Computed values

MgHgS2 in Cm, (010) surface, 10.3 Å film by sX-LDA => computed energy band gap 2.29 eV
PtRu₄ in P6₃/mmc, #194 by HSE => DOS near E_F (about ±0.4 eV) 0.735 states/eV per atom
TaO2 in I41/a, (110) surface, 3.4 Å film by r²SCAN => work function φ 5.37 eV
PbCdSnS3 in P3m1, (11-20) surface, 6.0 Å film by PBEsol+D3 => E_vac − E_CBM 4.25 eV
RuNi2Al3 in P4/mmm by BLYP => computed energy band gap 0.00 eV
YAgZrS4 in Imma, neutral H interstitial, 28-atom cell by rMS-RPBEl => computed largest spacing between adjacent energy levels near the Fermi level 0.892 eV, computed E_gap (HOMO-LUMO) 0.000 eV
Ni₃Zr₅ in P4̄m2, #115 by GGA-PBEsol => DOS near E_F (about ±0.4 eV) 0.997 states/eV per atom
Zn₂Co₃Ge₂ in R3̄m, #166 by MACE-MPA-0 (machine-learned potential) => volume per atom 13.1 A^3/atom
CoC₄N₂H₄Cl₂ in Cmmm, #65, two-dimensional crystal, 3L by r²SCAN+rVV10 (remark: doubtful: the cells may be in different spin or electronic states, so their differences needn't come from the stated change) => E_vac − E_CBM 4.48 eV
BaGa4O7 in Pmn21, Pb substituting for Ga (site 2 of 2), 1 in 16 by r²SCANh (remark: doubtful) => computed largest spacing between adjacent energy levels near the Fermi level 1.570 eV
InGaSb2 in Pmc21, (010) surface, 7.7 Å film by DFT-LDA (remark: doubtful: it includes the strain energy of another functional's geometry) => surface energy per unit area 0.48 J m-2
Sc4ZrN5 in Immm, (010) surface, 4.5 Å film by HSE12s (remark: doubtful: it includes the strain energy of another functional's geometry) => surface energy per unit area 1.50 J m-2
Al₆NiCo in R3m, #160, (112̄0) surface, 5.5 Å slab by r²SCAN+rVV10 => computed energy band gap 0.00 eV
ZrTiSi2Se2 in P4mm, neutral Zr vacancy, 48-atom cell, from the pure elements by HSE (remark: doubtful: it includes the strain energy of another functional's geometry) => formation energy 5.24 eV
Sn₆Fe₆Hf in P6/mmm, #191, (101̄1) surface, 12.2 Å slab by r²SCAN (remark: not the ground state) => surface energy per unit area 1.02 J m-2
Ru₄WTa₅ in P4/mmm, #123 by r²SCAN+D3(BJ) => volume per atom 15.8 A^3/atom
Zr₂Hf₂N₃ in P1̄, #2, neutral N vacancy defect (VN) (next to 2 Hf and 4 Zr), supercell of 28 atoms by r²SCAN => DOS near E_F (about ±0.4 eV) 0.380 states/eV per atom
Mg2Pd in I4/mcm, (100) surface, 9.5 Å film by r²SCAN => surface energy per unit area 1.30 J m-2
GaPd₂LaMg in I4̄m2, #119, Ge substituting for Ga (GeGa), 1 of 5 replaced by HSE => substitutional energy 0.13 eV
Cu3Sn in P63/mmc, Ge substituting for Sn, 1 in 6 by r²SCAN+rVV10 => DOS near E_F (about ±0.4 eV) 0.267 states/eV per atom
Ca3Pt2Ge3 in P21/m by GGA-PBEsol => DOS near E_F (about ±0.4 eV) 0.500 states/eV per atom
BaMgCu in P4/nmm, neutral Mg vacancy, 24-atom cell, from the pure elements by HSE (remark: doubtful: it includes the strain energy of another functional's geometry) => formation energy 0.98 eV
MnAsS₄ in C2/m, #12 by r²SCAN+rVV10 => magnetic moment 0.37 Bohr magnetons per atom
Ti6C2O in P42/mnm, B substituting for C, 25% B by OFR2 => DOS near E_F (about ±0.4 eV) 0.597 states/eV per atom
SnAu₅ in R32, #155, (101̄0) surface, 8.8 Å slab by HSE (remark: doubtful: it includes the strain energy of another functional's geometry) => surface energy per unit area 0.76 J m-2
FeLaBaO₄ in I4mm, #107, neutral Ba self-interstitial (Baᵢ), supercell of 35 atoms by GGA-PBEsol => DOS near E_F (about ±0.4 eV) 0.283 states/eV per atom, near-E_F spin polarization -56.67 %, net spin magnetic moment per cell 16.32 Bohr magnetons, largest single-site spin moment (m_max) 2.737 Bohr magnetons
CrW₃B₄ in Imm2, #44 by r²SCAN => volume per atom 9.9 A^3/atom
PtLi₂Br₆ in P3̄1m, #162, two-dimensional crystal, layer number N = 1 by mBEEF => IP 7.72 eV
SnSi2Ge3 in Pmm2, Ga substituting for Sn (site 2 of 2), 1 in 8 by DFT-LDA => computed E_gap (HOMO-LUMO) 0.000 eV
BiLiSrTe₃ in P2₁/m, #11 by MACE-MPA-0 (machine-learned potential) => Hill shear modulus 15.14 GPa, modulus of elasticity (Hill average) 38.60 GPa, ω_max(Γ) of the simulation cell 327.1 cm^-1, ν_VRH 0.275, longitudinal sound velocity v_l (polycrystalline) 2.938 km/s, v_t (polycrystal) 1.637 km/s
Sr3Co2O4Cl2 in I4/mmm, (101) surface, 11.4 Å film by HSE12s (remark: doubtful: the run may have ended in a false, metastable or unconverged electronic or spin state) => largest single-site spin moment (m_max) 2.664 Bohr magnetons
Ni₄PdSc in F4̄3m, #216 by r²SCAN => DOS near E_F (about ±0.4 eV) 1.172 states/eV per atom